Computed values

wurtzite AlN [P63mc], C on N's site, charge +2, spin 1/2, about Cs symmetry, nucleus: Al with 3 N at 1.85 to 1.88 Å and 1 C at 1.95 Å, 1.95 Å from the atom with the most spin / r2SCAN on HSE06 geometries (remark: this charge is never the stable one; the ground state is unsure; the isotropic part lacks core polarization) / isotropic ²⁷Al hyperfine coupling a -23.5 MHz / axial ²⁷Al hyperfine coupling b (A∥ = a + 2b) -0.33 MHz
theta-Al2O3 [C2/m], N on O's site, charge +2, spin 1/2, on the O site with 3 Al at a mean 1.83 Å, about C1 symmetry, nucleus: Al with 3 O at 1.72 to 1.75 Å and 1 N at 1.91 Å, 1.91 Å from the atom with the most spin / hybrid DFT (HSE06) (remark: the isotropic part lacks core polarization) / isotropic ²⁷Al hyperfine coupling a -24.2 MHz / axial ²⁷Al hyperfine coupling b (A∥ = a + 2b) 1.38 MHz